Al3Zr [Pm-3m], interstitial Al by LAK + defect scattering theory (remark: not checked against measurements; another form may be the real one) => Δρ_0/c in the dilute limit 15.1 μΩ cm per at.%
interstitial oxygen in amorphous indium gallium zinc oxide (In:Ga:Zn = 3:1:1), site hosting a peroxo group at net defect charge 0, with Zn–O (1.97 Å) and Ga–O (2.04 Å) bonds to one atom and two In–O bonds (2.09, 2.19 Å) to the other by HSE (remark: a learned potential made the glass; not checked against measurements, and a related check on crystals missed; a single hole may be bound too weakly; one site in one model) => effective electron correlation energy (U) -1.52 eV
aqueous [Fe(CN)6]³⁻, octahedral, doublet, ligand bound by 6 C; ligand, in any protonation state: cyanide by B3LYP-D4/C-PCM with no outer waters (remark: a species' energy may be somewhat high, as it was relaxed in another filling of its open shell) => bond distance R(Fe–C) to the ligand 1.961 angstrom
O-site F in amorphous In-Ga mixed oxide ([In]:[Ga] = 1:2), threefold O site in the pristine host with Ga at 1.84 Å and In at 2.11 and 2.19 Å, E_F = E_C, ½F2 and ½O2 as references by HISS (remark: a learned potential made the glass; not checked against measurements; one site in one model) => formation energy in charge state +1 0.03 eV, formation energy in charge state -1 -0.11 eV
NiCl2(10-14) + 1 NiCl2 unit, reaction Ni* + PEt3(g) → Ni(PEt3)* at the added Ni atom (originally bonded to 4 Cl), 1.44 nm² surface cell by ωB97M-V//r2SCAN+rVV10 (remark: not checked against measurements; another spin state is close in energy) => energy of reaction for ligand uptake -2.44 eV
bare Mo(110), surface Mo atom (bonded to 10 Mo, and to 2 C of the adsorbate; level with the adsorbate-free surface's top heavy atom; one of 2 alike) beside intact adsorbed 3-hexyne, coverage 0.89 per nm² by r2SCAN on r2SCAN+rVV10 geometries => initial-state Bader charge of Mo (no core hole) 0.28 e, Bader charge on Mo in the core-hole state, including the charge of the hole -0.17 e
gas-phase ligand-exchange reaction SiH2Cl2 + AlI3 → SiH2ClI + AlClI2 by transition-state theory with Eckart tunneling on PBE0-D3(BJ)//ωB97X-D3(BJ) (remark: not checked against measurements) => log₁₀ of the second-order rate constant (cm³ molecule⁻¹ s⁻¹) in the infinite-pressure limit at 100 °C -19.8, log₁₀ of the second-order rate constant (cm³ molecule⁻¹ s⁻¹) in the infinite-pressure limit at 200 °C -18.8, log₁₀ of the second-order rate constant (cm³ molecule⁻¹ s⁻¹) in the infinite-pressure limit at 300 °C -18.1, log₁₀ of the second-order rate constant (cm³ molecule⁻¹ s⁻¹) in the infinite-pressure limit at 400 °C -17.6
amorphous 10:1:1 indium-gallium-zinc oxide, O atom (of a hydroxyl; neighbours In at 2.16 Å (which has 6 O), In at 2.16 Å (6 O), Zn at 2.39 Å (5 O); H at 0.985 Å; 0.98 Å from the defect) at interstitial H (charge +1; as a hydroxyl; nearest metals Zn at 2.2 Å, In at 2.5 Å, In at 2.6 Å, In at 2.7 Å and In at 2.9 Å), spectrum broadened by 1 eV, photon energies calibrated using the experimental ZnO peak by LAK with a full core hole on r2SCAN geometries (remark: not checked against measurements; a learned potential made the glass) => O K-edge absorption cross section at the 1st of 2 peaks 1.22 Mb, O K-edge absorption cross section at the 2nd of 2 peaks 0.75 Mb